Simulation summary

crystal & space group & method & result & experiment \\
\hline
CuCd2GaSe4 & I-42m & r²SCAN and r²SCAN+rVV10 & electronic permittivity 8.16; ionic permittivity 3.06; refractive index 2.86; birefringence 0.024; reflectance below the gap 0.232; electronic polarisability 33.4 Å³ per formula unit & - \\
B2 strontium oxide & - & HSE06 & electronic permittivity 3.90; refractive index 1.98; birefringence 0.000; reflectance below the gap 0.107; electronic polarisability 3.51 Å³ per formula unit & SrO (Fm-3m): electronic permittivity 3.31 (square of refractive index, labelled sodium D line), refractive index 1.87 (average index) \\
Ba$_2$Fe$_2$O$_5$ (dibarium ferrite) & Imma & r²SCAN+U and HSE06 & electronic permittivity 4.75; ionic permittivity 22.8; refractive index 2.18; birefringence 0.043; reflectance below the gap 0.138; electronic polarisability 17.6 Å³ per formula unit & - \\
ClErS & Pmmn & HSE06 & electronic permittivity 4.05; refractive index 2.01; birefringence 0.298; reflectance below the gap 0.113; electronic polarisability 9.29 Å³ per formula unit & - \\
N$_2$O$_5$Zr$_4$ & I4cm & r²SCAN & electronic permittivity 5.98; ionic permittivity 20.9; refractive index 2.44; birefringence 0.002; reflectance below the gap 0.176; electronic polarisability 19.6 Å³ per formula unit & - \\
bismuth indium sulfide (BiInS$_3$) & Ama2 & r²SCAN and r²SCAN+rVV10 & electronic permittivity 8.02; ionic permittivity 13.4; refractive index 2.83; birefringence 0.529; reflectance below the gap 0.229; electronic polarisability 21.0 Å³ per formula unit & - \\
sodium tungsten oxide (Na$_4$WO$_5$) & P$\bar{1}$ & r²SCAN & electronic permittivity 3.18; ionic permittivity 8.96; refractive index 1.78; birefringence 0.089; reflectance below the gap 0.079; electronic polarisability 11.9 Å³ per formula unit & - \\
RbLiCl2 & Cmcm & HSE06 & electronic permittivity 2.39; refractive index 1.55; birefringence 0.005; reflectance below the gap 0.046; electronic polarisability 7.89 Å³ per formula unit & - \\
praseodymium stannate pyrochlore & - & r²SCAN & electronic permittivity 4.18; ionic permittivity 12.6; refractive index 2.05; birefringence 0.000; reflectance below the gap 0.118; electronic polarisability 18.7 Å³ per formula unit & - \\
Mg2TeSe & R3m & HSE06 & electronic permittivity 4.63; refractive index 2.15; birefringence 0.004; reflectance below the gap 0.134; electronic polarisability 15.5 Å³ per formula unit & - \\
O$_6$SrTeZr & P312 & HSE06 & electronic permittivity 3.26; refractive index 1.81; birefringence 0.212; reflectance below the gap 0.083; electronic polarisability 13.7 Å³ per formula unit & - \\
As$_2$FeO$_6$ & C2/m & r²SCAN+U and HSE06 & electronic permittivity 3.75; ionic permittivity 6.64; refractive index 1.94; birefringence 0.152; reflectance below the gap 0.102; electronic polarisability 10.5 Å³ per formula unit & - \\